Relaxed structures from a DFT study of an N vacancy near the interface of Si3N4 on the polar faces of GaN

They can include metastable forms and reference structures, such as a clean host or a free molecule. Learned potentials proposed many of the starting structures, and made any amorphous part.

A periodic cell (Ga150H42N291Si100, charge -1), relaxed in HSE06:
583
Lattice="11.0371 11.4701 0 -11.9201 11.4701 0 -0.2932 -0.2245 23.9293" pbc="T T T"
H 7.218 10.321 0.028
H -4.136 10.34 0.058
N 9.721 12.709 0.438
N 0.056 6.621 0.521
N -0.424 18.078 0.535
N -2.793 15.85 0.598
N -2.301 4.42 0.681
N 3.262 5.696 0.714
N -6.031 16.549 0.738
N 5.679 16.457 0.748
N 0.755 3.592 0.834
N 2.184 8.854 0.818
N -0.963 9.653 0.837
N -7.185 11.081 0.786
N 4.296 11.115 0.771
N 6.55 13.449 0.82
N -4.974 13.465 0.845
N -8.143 14.148 0.85
N 3.397 14.189 0.824
N 1.714 20.315 0.843
N -1.401 21.088 0.791
N -3.171 7.368 0.93
N -6.215 8.078 0.906
N -10.246 11.882 0.884
N 1.228 11.913 0.902
N -1.844 12.724 0.932
N 0.345 15.023 0.859
N 2.612 17.244 0.9
N -3.657 18.833 0.891
N 5.251 8.124 0.991
N 7.411 10.423 1.012
N -4.067 10.413 1.059
Ga 8.294 13.977 1.248
Ga 1.823 7.016 1.262
Ga 9.231 10.973 1.311
Ga -3.201 13.936 1.309
Ga -4.167 17.01 1.292
Ga -1.809 19.277 1.329
Ga 0.4 1.676 1.353
Ga -0.544 4.886 1.414
Ga -3.648 5.576 1.447
Ga -1.345 7.86 1.356
Ga 0.816 10.193 1.405
Ga -0.103 13.135 1.426
Ga -6.271 14.672 1.381
Ga 5.239 14.653 1.403
Ga -1.014 16.301 1.379
Ga 4.304 17.736 1.419
Ga 1.32 18.484 1.366
Ga 0.381 21.628 1.397
Ga 2.565 4.031 1.485
Ga -7.57 9.329 1.498
Ga 3.905 9.399 1.518
Ga -2.263 11.007 1.461
Ga -5.399 11.755 1.463
Ga 6.079 11.758 1.451
Ga -8.553 12.332 1.482
Ga 2.914 12.392 1.461
Ga 2.131 15.55 1.479
Ga -4.485 8.629 1.571
Ga 7.016 8.644 1.581
Ga 4.815 6.385 1.702
N 0.351 1.745 3.335
N -0.518 4.831 3.333
N 1.731 7.052 3.261
N -1.365 7.836 3.319
N 9.216 10.94 3.296
N 8.354 13.979 3.269
N -0.982 16.291 3.32
N -4.096 17.021 3.284
N -1.836 19.306 3.299
N 2.559 4.027 3.399
N -3.611 5.552 3.372
N -7.582 9.36 3.42
N 3.904 9.382 3.433
N 0.811 10.107 3.383
N -2.281 10.895 3.433
N -5.404 11.663 3.425
N 6.087 11.671 3.407
N -8.46 12.414 3.426
N 3.033 12.426 3.416
N -0.068 13.214 3.429
N -3.186 14 3.364
N -6.304 14.744 3.367
N 5.205 14.736 3.368
N 2.123 15.475 3.424
N 4.367 17.788 3.392
N 1.234 18.555 3.356
N 0.358 21.583 3.372
N -4.487 8.606 3.479
N 6.995 8.624 3.482
N 4.781 6.343 3.551
Ga 0.784 3.507 3.998
Ga -2.279 4.273 3.978
Ga -0.042 6.597 3.988
Ga -3.131 7.336 4.018
Ga 2.12 8.851 4.009
Ga -0.952 9.637 4.018
Ga 7.457 10.44 4.016
Ga -10.254 11.91 3.99
Ga 1.239 11.921 4.008
Ga -1.85 12.718 3.982
Ga 9.644 12.708 3.989
Ga -4.941 13.471 3.979
Ga 6.564 13.474 3.954
Ga -8.03 14.2 4.036
Ga 3.45 14.212 4.037
Ga 0.349 14.984 4.013
Ga -2.748 15.755 3.97
Ga -5.805 16.479 4.045
Ga 5.653 16.504 4.02
Ga 2.574 17.277 3.981
Ga -0.513 18.055 4
Ga -3.588 18.781 3.989
Ga 1.668 20.322 4.026
Ga -1.406 21.101 3.972
Ga 2.99 5.798 4.062
Ga -6.258 8.081 4.065
Ga 5.232 8.142 4.123
Ga -4.045 10.42 4.052
Ga -7.144 11.149 4.071
Ga 4.339 11.181 4.072
N 0.805 3.507 5.949
N -2.267 4.275 5.929
N -0.057 6.58 5.94
N 6.563 13.458 5.929
N -2.72 15.762 5.937
N -3.589 18.806 5.942
N -1.403 21.111 5.934
N -1.391 1.222 5.953
N 3.007 5.797 5.989
N -3.138 7.341 5.961
N -6.26 8.093 6.001
N 5.227 8.107 6.034
N 2.131 8.857 5.961
N -0.946 9.636 5.971
N -4.046 10.409 5.999
N 7.452 10.417 5.965
N -7.15 11.154 6.014
N 4.342 11.162 6.011
N -10.245 11.922 5.964
N 1.251 11.918 5.984
N -1.839 12.697 5.977
N -4.941 13.454 5.957
N -8.035 14.213 5.984
N 3.457 14.215 5.987
N 0.362 14.992 5.973
N -5.809 16.498 5.979
N 5.67 16.503 5.963
N 2.575 17.277 5.95
N -0.517 18.051 5.954
N 1.68 20.341 5.974
Ga 0.372 1.727 6.623
Ga -2.72 2.492 6.583
Ga 2.564 4.009 6.625
Ga -0.502 4.789 6.583
Ga -3.6 5.552 6.564
Ga 4.785 6.299 6.614
Ga 1.7 7.086 6.615
Ga -1.377 7.869 6.603
Ga -4.483 8.619 6.59
Ga 7.016 8.626 6.589
Ga -7.594 9.366 6.621
Ga 3.886 9.379 6.626
Ga -10.68 10.142 6.62
Ga 0.81 10.145 6.628
Ga -2.271 10.915 6.611
Ga 9.215 10.91 6.613
Ga -5.376 11.677 6.62
Ga 6.118 11.681 6.605
Ga -8.485 12.429 6.628
Ga 3.001 12.439 6.632
Ga -0.071 13.202 6.616
Ga -3.17 13.967 6.576
Ga -6.261 14.709 6.611
Ga 5.228 14.715 6.593
Ga 2.128 15.497 6.604
Ga -0.953 16.261 6.593
Ga -4.04 17.025 6.581
Ga 4.334 17.768 6.601
Ga 1.259 18.55 6.591
Ga -1.827 19.339 6.595
N -2.721 2.494 8.535
N -0.489 4.787 8.535
N -3.601 5.561 8.5
N -6.694 6.286 8.549
N 1.712 7.082 8.544
N -4.487 8.622 8.532
N 7.003 8.625 8.529
N -3.171 13.971 8.539
N 5.227 14.705 8.543
N -0.933 16.263 8.548
N -4.047 17.038 8.513
N 1.269 18.556 8.536
N -1.817 19.37 8.549
N 0.384 1.727 8.593
N 2.571 4.012 8.572
N 4.786 6.286 8.556
N -1.372 7.894 8.551
N -7.594 9.355 8.56
N 3.891 9.356 8.558
N -10.67 10.142 8.59
N 0.819 10.142 8.595
N -2.27 10.905 8.577
N 9.214 10.906 8.573
N -5.383 11.664 8.579
N 6.108 11.661 8.565
N -8.481 12.434 8.583
N 3.008 12.436 8.584
N -0.053 13.199 8.596
N -6.265 14.708 8.558
N 2.136 15.49 8.563
Ga -2.277 4.297 9.125
Ga -0.061 6.594 9.142
Ga -3.148 7.35 9.122
Ga -6.25 8.08 9.144
Ga 5.238 8.081 9.144
Ga -2.718 15.771 9.13
Ga -0.5 18.07 9.145
Ga -3.585 18.821 9.136
Ga -1.395 1.224 9.195
Ga 0.827 3.509 9.246
Ga -5.354 5.015 9.156
Ga 3.012 5.795 9.207
Ga -9.352 8.855 9.226
Ga 2.135 8.854 9.222
Ga -4.041 10.398 9.193
Ga 7.445 10.395 9.196
Ga -7.166 11.138 9.192
Ga 4.32 11.141 9.184
Ga -1.838 12.699 9.183
Ga -4.932 13.449 9.194
Ga 6.551 13.447 9.187
Ga -8.028 14.213 9.233
Ga 3.456 14.221 9.216
Ga 0.39 14.985 9.239
Ga -5.794 16.484 9.171
Ga 2.567 17.272 9.202
Ga -0.936 9.676 9.277
Ga -10.22 11.906 9.28
Ga 1.264 11.913 9.275
Ga -1.378 21.142 9.289
N -2.281 4.334 11.048
N -3.137 7.372 11.034
N -3.572 18.839 11.049
N -1.415 1.237 11.134
N -5.337 4.98 11.105
N 3.008 5.796 11.147
N -0.064 6.625 11.056
N -6.235 8.047 11.077
N 5.256 8.039 11.076
N -7.201 11.09 11.127
N 4.287 11.084 11.117
N -1.856 12.712 11.124
N -2.717 15.813 11.051
N -5.774 16.448 11.119
N 2.564 17.279 11.147
N -0.501 18.106 11.066
N 0.828 3.523 11.238
N -9.337 8.83 11.184
N 2.156 8.817 11.163
N -4.055 10.397 11.163
N 7.435 10.386 11.163
N -4.929 13.433 11.161
N 6.556 13.425 11.152
N -8.025 14.221 11.184
N 3.461 14.223 11.167
N 0.394 15.001 11.238
N -0.924 9.737 11.307
N -10.211 11.889 11.251
N 1.28 11.894 11.252
N -1.368 21.205 11.323
Ga -2.703 2.558 11.695
Ga -0.52 4.859 11.652
Ga -3.608 5.618 11.714
Ga 4.801 6.247 11.709
Ga -6.678 6.252 11.703
Ga -1.39 7.893 11.726
Ga -4.481 8.587 11.699
Ga 7.005 8.578 11.716
Ga 3.937 9.271 11.746
Ga -5.447 11.632 11.734
Ga 6.042 11.62 11.72
Ga -3.144 14.035 11.683
Ga -0.956 16.337 11.657
Ga -4.044 17.084 11.731
Ga 0.354 1.704 11.846
Ga 1.672 7.044 11.806
Ga -7.552 9.278 11.751
Ga -0.086 13.18 11.833
Ga -6.255 14.683 11.788
Ga 5.23 14.68 11.77
Ga 1.23 18.521 11.831
Ga -1.829 19.361 11.751
Ga 2.606 4.048 11.932
Ga -2.351 11.001 11.856
Ga 9.131 10.995 11.874
Ga -8.444 12.425 11.877
Ga 3.052 12.427 11.859
Ga 2.176 15.524 11.917
Ga -10.551 10.103 12.014
Ga 0.94 10.095 11.976
H 0.225 1.503 13.391
H -8.263 12.561 13.45
H 3.316 12.58 13.435
H -0.232 12.993 13.376
N -2.523 2.939 13.546
N -2.964 14.425 13.525
N -0.683 5.183 13.579
N -3.393 5.763 13.628
N -6.436 6.106 13.592
N 5.027 6.088 13.598
N -1.489 7.801 13.617
N -4.493 8.283 13.585
N 6.997 8.262 13.605
N -5.807 11.522 13.575
N 5.695 11.473 13.555
N -1.115 16.671 13.592
N -3.826 17.225 13.649
N -1.931 19.282 13.647
N 1.392 7.116 13.723
N -7.423 8.681 13.739
N 4.083 8.654 13.723
N 2.949 4.282 13.805
N 2.56 15.758 13.783
N 0.95 18.607 13.757
N 1.637 9.792 13.874
N -2.89 11.468 13.915
N 8.606 11.453 13.936
N -6.335 14.61 13.894
N 5.176 14.594 13.859
H -0.016 4.522 14.005
N -9.909 9.822 13.966
H -0.434 16.016 14.003
Si -2.321 4.562 14.075
Si -3.085 7.41 14.141
H -7.218 9.613 14.126
H 4.272 9.587 14.116
H 6.151 14.84 14.062
H -5.366 14.883 14.094
Si -2.747 16.029 14.088
Si -0.225 6.821 14.248
Si -5.981 7.619 14.188
Si 5.509 7.591 14.199
Si -3.518 18.865 14.175
Si 4.162 16.118 14.344
Si -0.668 18.308 14.289
Si 2.405 8.309 14.446
H -2.136 10.97 14.445
H 0.095 14.149 14.408
Si -7.372 16.123 14.371
H 0.473 2.641 14.469
H 9.351 10.965 14.487
Si 1.94 19.814 14.492
Si -4.503 11.201 14.633
Si 6.985 11.158 14.632
Si -6.261 12.845 14.632
Si 5.209 12.802 14.587
Si -3.039 13.19 14.682
Si 8.424 13.171 14.709
N 0.188 14.877 15.118
N 0.565 3.394 15.153
Si 0.978 10.575 15.162
Si 2.182 3.917 15.282
Si -10.57 10.597 15.271
N 6.852 12.828 15.292
N -4.605 12.867 15.299
Si 1.798 15.404 15.259
N 1.17 12.251 15.416
N -0.736 10.617 15.518
N -10.371 12.27 15.555
N -2.268 4.307 15.738
N -1.24 22.118 15.668
N -3.027 7.861 15.84
N -1.722 13.296 15.804
N 2.986 14.225 15.824
N -2.667 15.748 15.75
N -1.353 1.825 15.904
N 5.695 7.632 15.907
N -5.787 7.683 15.894
N 6.614 10.152 15.938
N 4.258 11.939 15.893
N -7.225 11.991 15.932
N -8.532 14.236 15.858
N -3.464 19.265 15.888
N -0.414 6.763 15.988
N -4.872 10.214 15.951
N -0.845 18.239 16.036
N 2.818 8.022 16.123
Si -0.459 12.24 16.133
Si -1.22 14.917 16.139
N -7.234 16.345 16.094
N 4.328 16.31 16.07
Si -0.853 3.449 16.165
N -8.664 8.057 16.177
Si 2.632 12.657 16.236
Si -0.082 0.791 16.3
Si -8.868 12.679 16.308
H -2.432 5.088 16.357
N 1.929 5.261 16.399
Si -4.443 8.616 16.434
H -2.853 16.511 16.387
N 1.577 16.756 16.384
Si 7.037 8.555 16.463
N 1.31 9.976 16.792
Si -1.691 7.565 16.869
Si 4.37 7.923 16.885
Si -7.091 7.966 16.902
N -10.217 9.993 16.9
Si 5.292 10.856 16.922
Si -6.193 10.919 16.958
Si 4.161 14.817 16.957
Si -7.367 14.862 17
Si -2.163 18.956 16.965
Si 0.472 5.75 17.141
Si -0.343 10.141 17.147
H 6.032 13.505 17.069
Si 0.115 17.248 17.141
Si 3.417 5.423 17.214
H -5.451 13.604 17.165
Si 3.073 16.877 17.187
Si -0.837 21.624 17.285
N -7.24 9.614 17.515
N 4.234 9.579 17.488
N -0.415 4.207 17.608
Si 2.513 9.146 17.563
Si -8.966 9.179 17.607
N -0.734 15.709 17.55
N 5.3 13.825 17.705
H -4.696 6.034 17.828
N -0.494 11.724 17.819
N -6.201 13.92 17.778
N -1.186 8.918 17.859
N 2.157 12.843 17.868
N -1.654 20.344 17.937
N -0.151 0.282 18.004
N -9.281 12.838 17.962
H -5.109 17.229 18.018
N -2.111 6.419 18.059
N -7.367 6.715 18.093
N 3.975 6.754 18.102
N -4.414 8.802 18.144
H -2.978 13.669 18.142
N 3.489 4.031 18.194
N 7.065 8.729 18.172
N 6.398 11.569 18.188
N -5.134 11.655 18.218
N 3.134 15.484 18.177
N -2.571 17.796 18.175
H 1.597 12.11 18.276
H -9.86 12.112 18.354
N 0.538 6.785 18.545
N 0.17 18.242 18.581
H 8.291 13.611 18.668
N -2.135 13.672 18.706
Si -3.576 5.986 18.78
Si 7.355 10.325 18.892
Si -4.139 10.418 18.864
Si 2.321 14.2 18.893
Si -1.425 3.887 19.039
Si -9.127 14.207 18.987
Si -1.721 15.36 18.962
Si -4.019 17.224 19.009
N -1.829 2.201 19.099
Si -1.49 12.161 19.126
Si 5.434 12.753 19.162
N -3.119 4.433 19.337
Si -0.951 6.507 19.346
N -9.344 8.861 19.341
N 2.059 8.874 19.302
Si -6.124 12.862 19.256
N -2.49 10.723 19.357
Si 9.906 12.135 19.404
Si -1.338 17.95 19.396
N 8.975 10.651 19.497
N -3.378 15.719 19.497
Si -1.382 9.328 19.56
Si -1.804 20.75 19.64
Si 6.498 8.066 19.745
Si -4.961 8.155 19.708
Si 4.159 6.342 19.845
Si 3.866 17.769 19.821
Si 1.502 7.317 19.907
Si 1.174 18.751 19.934
N 1.44 3.043 20.037
N -6.941 11.372 20.004
N 4.557 11.356 19.954
N 3.518 13.688 20.004
N -7.825 13.767 20.044
N 1.016 14.551 19.955
N -0.538 4.972 20.057
N -0.867 16.414 20.052
N -3.986 6.864 20.224
N 5.005 16.369 20.177
N 2.432 5.926 20.251
N -1.606 7.802 20.263
N -6.562 7.944 20.274
N 4.854 7.979 20.252
N 6.662 9.71 20.337
N -4.801 9.77 20.32
N -6.746 16.593 20.284
N 2.166 17.363 20.262
N -4.425 18.287 20.329
N -2.004 19.231 20.331
Si -4.354 4.047 20.439
N 6.005 13.944 20.375
N -0.06 9.941 20.54
Si 1.695 10.091 20.549
N -9.744 11.824 20.514
N 1.713 11.813 20.459
N -5.472 14.007 20.546
Si 1.149 4.687 20.6
Si -9.729 10.08 20.586
Si 0.785 16.148 20.63
N -0.442 21.369 20.569
Si 4.49 14.815 20.742
Si -6.684 9.746 20.824
Si 4.79 9.719 20.791
Si -8.104 12.244 20.811
Si 3.353 12.164 20.784
N -0.923 12.551 20.763
Si -3.902 14.646 20.796
Si -6.887 15.056 20.825
Si 1.117 1.593 21.047
H -0.433 10.763 21.02
Si 0.71 13.118 20.956
N -0.504 0.942 21.109
H -0.817 22.165 21.094
Si -2.792 7.382 21.442
H 0.072 8.259 21.537
Si -3.209 18.821 21.482
N 0.272 18.816 21.547
H -0.286 19.666 21.5
N 0.634 7.41 21.554
N -8.339 9.863 21.706
N 3.118 9.904 21.658
Si -2.362 13.089 21.656
Si -4.187 10.097 21.922
Si 7.271 10.061 21.924
N -3.454 11.707 22.138
N -4.126 4.318 22.177
N 7.929 11.731 22.155
N 0.772 4.83 22.32
N -1.94 6.028 22.343
N -3.292 8.712 22.329
N 8.229 8.729 22.348
N 0.401 16.282 22.341
N -2.354 17.462 22.335
N 5.528 10.122 22.409
N -5.932 10.155 22.417
N 4.062 15.092 22.385
N -7.766 15.156 22.415
Si -1.68 1.251 22.49
N -1.384 3.036 22.521
H 7.119 12.28 22.454
N -7.861 12.412 22.496
N 3.663 12.408 22.452
N 1.266 13.732 22.495
N -1.62 14.449 22.549
N 1.559 2.22 22.587
H -6.025 6.12 22.553
Si -0.188 6.237 22.616
H -4.22 12.23 22.576
Si -0.59 17.666 22.635
H 4.544 6.308 22.659
Si -2.865 15.751 22.715
Si -2.526 4.407 22.834
Si 4.053 10.823 22.943
Si 5.323 16.195 22.922
Si 0.332 3.352 23.033
Si -7.424 10.818 22.963
Si 2.988 13.855 23.029
Si -8.632 13.799 23.061
Si 0.015 14.778 23.066
Si 4.309 5.066 23.404
H 1.954 8.699 23.729
H -1.767 20.847 23.701
H -6.465 7.915 23.819
H -1.366 9.474 23.752
H -3.986 18.848 23.822
H 1.481 20.096 23.753
H -3.515 7.327 23.851
H 4.976 7.852 23.902
